Simulation summary

When thermal ALD of NiSi on Ni/Si-terminated NiSi(010) (axes b < a < c) from Ni(CH2CHCH2)Cp, then SiH4, then H2 (doses: 10 Pa for 2 s then 100 Pa for 10 s then 100 Pa for 10 s, with 5 s purges) is calculated with a mean-field microkinetic model on RPBE//rev-vdW-DF2 (worse than guessing on published processes) (remark: this model missed its lab check; growth from the precursor alone may be false; the precursor already loosens a ligand as it lands; the model has no sink for the precursor's carbon, so any that stays limits growth; saturation is unsure, as dense layers rebuild the surface; unlimited, CVD-like growth from an endless supply of gas, off the film's composition, with solid C favoured), the net GPC (Ni, 400 °C) is 8.0 atoms/nm² and the net GPC (Si, 400 °C) is 16 atoms/nm².